- AlN(10-10), with one F on each top Al and one H on each top N, after adsorbing 4.3 HF per nm², removal of one surface atom as AlF3(g), surface area of 0.93 nm² per cell: rev-vdW-DF2//r2SCAN+rVV10 (remark: not checked against measurements; a rebuilt layer, which a real surface needn't reach; an upper bound) E_rem, lowest value among the sites found, any ligands sourced from the surface 2.31 eV
- Si(111)(2×2) + 11.7 H/nm², adsorbed on the bare adatom–rest-atom surface, removal of one surface atom as SiH4(g), surface area of 1.53 nm² per cell: HSE06//r2SCAN+rVV10 (remark: not checked against measurements; a rebuilt layer, which a real surface needn't reach; an upper bound) E_rem, lowest value among the sites found, any ligands sourced from the surface 2.42 eV
- initially bare W(110), after adsorbing 3.5 H per nm², removal of one surface atom as W(g), 0.85 nm² cell: RPBE//r2SCAN+rVV10 (remark: not checked against measurements; an upper bound) E_rem, lowest value among the sites found, any ligands sourced from the surface 9.36 eV
- rearranged OH-terminated amorphous SiO₂ after adsorption of 4.1 HF/nm², removal of one surface atom as SiF4(g), surface area of 1.45 nm² per cell: RPBE//r2SCAN+rVV10 (remark: not checked against measurements; a rebuilt layer, which a real surface needn't reach; an upper bound; one patch of a glass that a learned potential made) E_rem, lowest value among the sites found, any ligands sourced from the surface 3.72 eV
- initially clean rutile TiO₂(110) with 2.6 adsorbed HCl molecules per nm², removal of one surface atom as H2O(g), surface area of 1.15 nm² per cell: HSE06//r2SCAN+rVV10 (remark: not checked against measurements; an upper bound; sensitive to the slab's thickness) E_rem, lowest value among the sites found, any ligands sourced from the surface 1.91 eV
- reorganized amorphous Al₂O₃ surface with F after removal of 1.8 O/nm² and addition of 2 F in place of each, removal of one surface atom as AlF3(g), surface area of 1.11 nm² per cell: HSE06//r2SCAN+rVV10 (remark: not checked against measurements; a rebuilt layer, which a real surface needn't reach; an upper bound; one patch of a glass that a learned potential made) E_rem, lowest value among the sites found, any ligands sourced from the surface 2.62 eV
- S-covered NiAl(110) at a coverage of 13.0 S atoms/nm², starting from the clean surface, removal of one surface atom as Ni(g), surface area of 0.92 nm² per cell: r2SCAN+rVV10 (remark: not checked against measurements; a rebuilt layer, which a real surface needn't reach; an upper bound; r2SCAN+rVV10's magnetism here may be an artefact) E_rem, lowest value among the sites found, any ligands sourced from the surface 5.08 eV
- (111)-oriented bixbyite Y₂O₃ hydroxylated to 3.1 bridging OH per nm² and then covered with 4.1 adsorbed HF per nm², removal of one surface atom as YF3(g), surface area of 1.94 nm² per cell: rev-vdW-DF2//r2SCAN+rVV10 (remark: not checked against measurements; an upper bound) E_rem, lowest value among the sites found, any ligands sourced from the surface 5.70 eV
- Si0.5Ge0.5(100)-(2×1), with one Cl on each dimer atom, after adsorbing 3.3 O per nm², removal of one surface atom as GeO(g), 1.23 nm² cell: rev-vdW-DF2//r2SCAN+rVV10 (remark: not checked against measurements; a rebuilt layer, which a real surface needn't reach; an upper bound; one random arrangement of the alloy) E_rem, lowest value among the sites found, any ligands sourced from the surface 3.85 eV
- ruthenium (101̄0) surface, bare before adsorption, with 17.4 × 10¹⁴ O atoms/cm² adsorbed, removal of one surface atom as RuO4(g), surface area of 0.92 nm² per cell: r2SCAN+rVV10 (remark: not checked against measurements; a rebuilt layer, which a real surface needn't reach; an upper bound; r2SCAN+rVV10's magnetism here may be an artefact) E_rem, lowest value among the sites found, any ligands sourced from the surface 6.14 eV
- H-adsorbed bixbyite-phase In₂O₃(111) (surface density 2.3 H nm⁻², no preadsorbed species), removal of one surface atom as H2O(g), surface area of 1.78 nm² per cell: rev-vdW-DF2//r2SCAN+rVV10 (remark: not checked against measurements; an upper bound; electrons probably enter the slab's conduction band, so it's sensitive to the cell and method) E_rem, lowest value among the sites found, any ligands sourced from the surface 1.11 eV
- copper (111) surface, bare before adsorption, with 6.1 × 10¹⁴ F atoms/cm² adsorbed, removal of one surface atom as CuF(g), surface area of 0.66 nm² per cell: r2SCAN+rVV10 (remark: not checked against measurements; an upper bound) E_rem, lowest value among the sites found, any ligands sourced from the surface 4.51 eV
- platinum (111) surface, bare before adsorption, with 3.7 × 10¹⁴ O atoms/cm² adsorbed, removal of one surface atom as PtO2(g), surface area of 0.80 nm² per cell: RPBE//r2SCAN+rVV10 (remark: not checked against measurements; an upper bound) E_rem, lowest value among the sites found, any ligands sourced from the surface 3.10 eV
- initially bare Al(100), after adsorbing 6.3 Cl per nm², removal of one surface atom as AlCl3(g), 1.27 nm² cell: rev-vdW-DF2//r2SCAN+rVV10 (remark: not checked against measurements; a rebuilt layer, which a real surface needn't reach; an upper bound) E_rem, lowest value among the sites found, any ligands sourced from the surface 1.22 eV
- initially unpassivated, dimerized germanium (100) in the buckled p(2×2) structure, after adsorbing 15.6 fluorine atoms per nm², removal of one surface atom as GeF4(g), surface area of 1.28 nm² per cell: rev-vdW-DF2//r2SCAN+rVV10 (remark: not checked against measurements; a rebuilt layer, which a real surface needn't reach; an upper bound) E_rem, lowest value among the sites found, any ligands sourced from the surface 1.06 eV
- initially bare NiO(100), after replacing 2.9 O per nm² by 2 Cl each, removal of one surface atom as NiCl2(g), surface area of 1.38 nm² per cell: HSE06//r2SCAN+rVV10 (remark: not checked against measurements; a rebuilt layer, which a real surface needn't reach; an upper bound) E_rem, lowest value among the sites found, any ligands sourced from the surface 1.55 eV